ZnCd3Te4 (No. 215)
functional: PBEsol
maximum zone-centre phonon frequency ω_max of the modelled cell: 165.8 cm-1
mixing energy relative to ZnTe and CdTe in the R3m structure: 6.653 meV/atom